Computed values

r²SCAN ΔSCF run on diamond-cubic Ge [Fd-3m, cubic], pair made of a Si substitutional and a Li interstitial defect, at the measured lattice, charge +1, atom: Ge with 3 Ge at 2.44 to 2.50 Å, 1 Si at 2.45 Å and 1 Li at 2.53 Å, 2.4 Å from the defect (remark: such values missed their lab check; one k-point can split like atoms by about 0.3 eV) finished: Ge 2p core-level shift relative to the perfect crystal = 0.35 eV, initial-state Ge 2p binding-energy shift with respect to the pristine crystal = 0.36 eV, final-state contribution to the Ge 2p core-level shift relative to the perfect crystal = -0.01 eV
PBEsol ΔSCF on HSE06 geometries run on HfO2/SiO2 on Si0.75Ge0.25(001) pseudomorphically strained to Si, Ge atom (bonded to 2 Si at 2.35 Å, 1 P at 2.35 Å and 1 Ge at 2.45 Å; bonded to the added P; 1.8 Å into the Si0.75Ge0.25 from the Si0.75Ge0.25/SiO2 interface at the channel's lower face) at a Si dangling bond (backed by two Ge and one Si) with P in place of the Si (charge 0; 0.5 Å into the Si0.75Ge0.25 from the Si0.75Ge0.25/SiO2 interface at the channel's lower face) in a stack (remark: atoms' shifts narrowly missed their lab check; one small model of the interface; the alloy is an ordered stand-in) finished: Ge 2p binding energy shift referenced to the average in the interior of defect-free Si0.75Ge0.25 = 0.09 eV, initial-state (IS) core-level shift ΔEIS of Ge 2p, with the mean binding energy inside the defect-free Si0.75Ge0.25 taken as zero = 0.04 eV, screening part of ΔBE(Ge 2p) vs. avg. BE inside defect-free Si0.75Ge0.25 = 0.05 eV
PBEsol ΔSCF on r²SCAN geometries run on hexagonal La2O3 [P-3m1, trigonal], pair made of a Ge-on-La substitution and a native O interstitial, charge -1, on the O site with 4 La at 2.37 to 2.45 Å, atom: Ge with 4 O at 1.74 to 1.80 Å, part of the defect (remark: such values missed their lab check) finished: ΔEB(Ge 2p) relative to Ge_La (q = +1) = -0.65 eV
PBEsol ΔSCF on r²SCAN geometries run on 4H-SiC [P6_3mc, hexagonal], pair made of a Ge-on-Si substitution and an O-on-C substitution, 4H polytype, charge +2, on the C site with 4 Si at 1.88 to 1.90 Å and the Si site with 4 C at 1.89 to 1.90 Å, atom: Ge with 3 C at 1.90 Å and 1 O at 2.24 Å, part of the defect (remark: such values missed their lab check) finished: ΔEB(Ge 2p) relative to Ge_Si (q = 0) = 1.61 eV